{"formula": "4H-silicon carbide", "case": "defect pair of phosphorus substituting for carbon and a missing carbon atom (P_C–v_C), 4H polytype, charge +1, on the C site with 4 Si at 1.89 Å and the C site with 4 Si at 1.88 to 1.90 Å, atom: Si with 2 C at 1.87 Å, 1 P at 2.25 Å and 1 Si at 2.49 Å, 1.7 Å from the defect", "xc": "HSE06 ΔSCF on r2SCAN geometries", "remark": "such values missed their lab check; the frozen core may make Si's shifts 10 to 20% too large", "Si 2p binding energy shift with respect to the corresponding site in the pristine bulk [eV]": 0.12, "Si 2p core-level shift with respect to the site-averaged pristine bulk value [eV]": 0.14}
{"formula": "amorphous mixed oxide of indium, gallium and zinc in the atomic proportions 1:3:2", "case": "O atom (bonded to 3 Ga at 1.86 to 1.89 Å) (the higher in coupling of 2 such), quenched sample no. 4, free of defects", "xc": "r2SCAN", "remark": "such values missed their lab check; a learned potential made the glass", "¹⁷O QCC (C_Q) [MHz]": 6.22, "EFG tensor asymmetry": 0.13}
{"formula": "dimerized Si0.5Ge0.5(100) (2×1) with one H at each end of every dimer, after O adsorption at an areal density of 1.6 atoms per nm²", "case": "removal of one surface atom as SiH(g), cell area 1.23 nm²", "xc": "HSE06//r2SCAN+rVV10", "remark": "not checked against measurements; a rebuilt layer, which a real surface needn't reach; an upper bound; one random arrangement of the alloy", "energy required for removal at the least strongly held site found, any ligands being taken from the surface [eV]": 5.43}
{"formula": "alpha-quartz SiO2", "sg": "P3221", "case": "Ag on Si's site, charge 0, spin 1/2, about C2 symmetry, nucleus: Si with 4 O at 1.61 to 1.62 Å, 4.13 Å from the atom with the most spin, mean of 2 alike", "xc": "DD-PBE0 on HSE06 geometries", "remark": "HSE06, which gave the structure, may spread the hole too far; the isotropic part lacks core polarization", "²⁹Si isotropic hyperfine coupling constant [MHz]": -1.72, "anisotropic ²⁹Si hyperfine constant b (A∥ = a + 2b) [MHz]": -0.45}
{"formula": "GaN(0001), with three Cl for every four top Ga atoms", "case": "one impact of a neutral 25 eV Ne atom, incident along the normal, on a line that passes 1.42 Å from Cl 1.8 Å above the top and 0.16 Å from Ga 0.1 Å below the top, slab at 0 K", "xc": "r2SCAN molecular dynamics", "remark": "one trajectory, not a mean", "kinetic energy of the atoms remaining in or on the target in the last MD frame (285 fs) [eV]": 6.61, "increase in potential energy at the end of the 285 fs run [eV]": 6.79, "energy transferred to the surrounding solid, modelled by damping, over the full 285 fs trajectory [eV]": 2.68}
{"formula": "the gas-phase protolysis RhCl(CO)2 + HCOOH → Rh(HCOO)(CO)2 + HCl", "xc": "PW6B95-D3(BJ)//ωB97X-D3(BJ)", "remark": "the same calculation in ωB97M-V missed its lab check on transition metals' reaction enthalpies", "enthalpy change of the reaction at 298 K [kJ/mol]": -29.4}
{"formula": "bare NiAl(110) surface", "case": "surface Al atom (bonded to 6 Ni and 4 Al, and to Br of the adsorbate; level with the adsorbate-free surface's top heavy atom) beside reacted HBr (split into Br (on Al and Ni) and H (on Ni)), at a coverage of 1.08/nm²", "xc": "r2SCAN+rVV10", "remark": "other products may be lower", "shortest Al–Ni bond length [Å]": 2.41, "d_max(Al–Ni) [Å]": 2.60, "minimum bond distance r_min(Al–Al) [Å]": 2.82, "maximum Al–Al bond length [Å]": 2.98, "Al–Br(ads) bond length [Å]": 2.53}
{"formula": "interstitial Mo atom in porous organosilicate glass (SiCOH) with two methyls per three Si atoms", "case": "q = +2, midgap Fermi level, mean over the most stable site in each supercell", "xc": "DD-PBE0 on r2SCAN geometries", "remark": "not checked against measurements; the glass is a bond-switching model", "dissolution energy with respect to a free Mo atom [eV]": -1.19}
{"formula": "an isolated pair of neutral Cd and Xe atoms", "case": "lowest electronic state found, spin-unrestricted", "xc": "scalar-relativistic PBE0", "remark": "unlike r2SCAN's", "number of unpaired electrons (nα − nβ) at r = 0.6 Å": 4}
{"formula": "carbon-doped oxide (SiCOH) with two CH3 for every three Si (amorphous Si27C18O45H54 model)", "case": "reaction Si-CH3 + HF → Si-F + CH4 of one molecule with one Si-CH3 bond, at a typical Si–C linkage of 1.83 Å, target Si bonded to 3 O and 1 C, leaving C to 3 H and 1 Si, with Si–C–X angles of 110°, 110° and 113°", "xc": "r2SCAN+rVV10", "remark": "the glass is a bond-switching model", "ZPVE contribution to the reactant-complex energy (w.r.t. the infinitely separated molecule and glass) [eV]": 0.08, "change in zero-point energy from the isolated gas molecule and empty glass to the transition state [eV]": -0.02, "zero-point vibrational energy correction to ΔE_rxn (from the separated molecule and glass, by-product taken out to the gas phase) [eV]": 0.03}
{"formula": "isolated neutral Mg–Au atom pair", "case": "zero of energy at infinitely separated atoms, lowest electronic state obtained", "xc": "scalar-relativistic LDA", "remark": "not checked against measurements", "interatomic potential energy U(r) at r = 2 Å [eV]": -1.175, "interatomic potential energy U(r) at r = 2.2 Å [eV]": -2.078}
{"formula": "abstraction TS for NbI5(g) + CH3(g) → NbI4(g) + CH3I(g)", "case": "doublet-state reaction", "xc": "ωB97X-D3(BJ)", "absolute value of the imaginary frequency [cm⁻¹]": 128, "net Hirshfeld charge on the first reactant moiety [e]": -0.01, "spin density summed over the first reactant's atoms": 0.15}
{"formula": "phosphosilicate glass (PSG) with P:Si = 1:8 (Si32P4O74 model)", "case": "one NO molecule, most favorable site in one cell, center to nearest glass atom 2.73 Å before insertion, shortest contact after insertion 2.63 Å for N–O", "xc": "r2SCAN+rVV10", "remark": "not checked against measurements; the glass is a bond-switching model; the search can miss sites where the gas takes an electron or reacts", "dissolution energy (referenced to the free gas, negative if favorable) [eV]": -0.36, "zero-point energy (ZPE) contribution to the energy of solution [eV]": 0.04}
{"formula": "amorphous MoO3 with an OH density of 4.1 nm⁻², as a model of native Mo oxide", "case": "reaction O-H* + Hf(NEtMe)4 → O-Hf(NEtMe)3* + HNEtMe (Hf(NEtMe)4 = tetrakis(ethylmethylamido)hafnium), surface cell area 1.46 nm², p = 10 Pa", "xc": "transition-state theory on HSE06-D3(BJ)//r2SCAN+rVV10", "remark": "r2SCAN+rVV10 missed its lab check on sticking probabilities; an electron probably moves on adsorption; an upper limit; no saddle was found; one patch of a glass that a learned potential made", "log10 of net reaction events per site per second at 150 °C, disregarding competing reactions": 4.1, "log10 of net reaction events per site per second at 250 °C, disregarding competing reactions": 4.1, "log10 of net reaction events per site per second at 350 °C, disregarding competing reactions": 4.0, "log10 of net reaction events per site per second at 450 °C, disregarding competing reactions": 4.0}
{"formula": "bare Mo(110) surface", "case": "reaction Mo(CO)6 → Mo(CO)5* + CO* at a full inhibitor layer of 1-octanethiol (bound by OctSH → C8H17S* + ½ H2; 5.9 per nm²), less one molecule per cell,, surface cell area 1.54 nm², p = 10 Pa", "xc": "transition-state theory on optB88-vdW//r2SCAN+rVV10", "remark": "not checked against measurements; from a constrained structure, not a true saddle; the reference layer relaxed to a lower form; the top may be a constrained point on the way into the layer; with estimated vibrations", "log10 of the first-order rate constant for reaction of the adsorbed species, in s⁻¹, at 250 °C": -27.6}
{"formula": "shorted FeCAP made of (001)-oriented Pca21 ZrO2 and (111)-oriented, carbon-terminated TaC electrodes", "case": "8 cation layers, rock-salt TaC strained to match the film, abrupt interfaces, single domain, polarization referenced to cubic fluorite", "xc": "r2SCAN+rVV10", "remark": "not checked against measurements", "mean out-of-plane polar shift between the cation and anion sublattices in the bulk [Å]": 0.29}